Simulation summary

Within r²SCAN on HSE06 geometries, the Ti_Mg-V_O complex in MgO (charge 0, spin 1, about C4v symmetry, nucleus: Mg with 6 O at 2.09 to 2.11 Å, 3.07 Å from the atom with the most spin, mean of 4 alike) (remark: the isotropic part lacks core polarization) is found to have an isotropic HFCC of magnesium-25 of -0.42 MHz and an axial component b of the ²⁵Mg hyperfine tensor (A∥ = A_iso + 2b) of -0.13 MHz. Mg on Si's site next to Si on C's site in 4H-SiC in P63mc (4H polytype, charge +1, spin 1/2, on the hexagonal site of Si and the quasi-cubic site of C, about Cs symmetry, nucleus: Mg with 6 C at 1.97 to 2.59 Å and 5 Si at 2.32 to 2.54 Å, part of the defect, 2.46 Å from the atom with the most spin) was studied in DD-PBE0 on HSE06 geometries (remark: this charge is never the stable one; the isotropic part lacks core polarization), where its isotropic HFCC of magnesium-25 equals 0.96 MHz and its axial component b of the ²⁵Mg hyperfine tensor (A∥ = A_iso + 2b) equals -0.29 MHz. Within PBEsol on HSE06 geometries, the Mg_Hf-Li_i complex in baddeleyite-type HfO2 (charge 0, spin 1/2, about C1 symmetry, nucleus: Mg with 6 O at 2.01 to 2.27 Å and 1 Li at 2.35 Å, part of the defect, 2.26 Å from the atom with the most spin) (remark: this charge is never the stable one; the isotropic part lacks core polarization) is found to have an isotropic HFCC of magnesium-25 of 1.61 MHz and an axial component b of the ²⁵Mg hyperfine tensor (A∥ = A_iso + 2b) of -0.12 MHz. Within r²SCAN on HSE06 geometries, the F_O-Mg_Ti complex in rutile (O2Ti) (charge 0, spin 1/2, about C1 symmetry, nucleus: Mg with 1 F at 2.01 Å and 5 O at 2.02 to 2.06 Å, part of the defect, 2.06 Å from the atom with the most spin) (remark: this charge is never the stable one; the isotropic part lacks core polarization) is found to have an isotropic HFCC of magnesium-25 of 2.46 MHz and an axial component b of the ²⁵Mg hyperfine tensor (A∥ = A_iso + 2b) of -0.22 MHz.